{"formula": "Pb2TiSnO6", "sg": "R3", "xc": "r2SCAN meta-GGA", "remark": "with spin-orbit coupling", "energy above competing phases [meV/atom]": 52}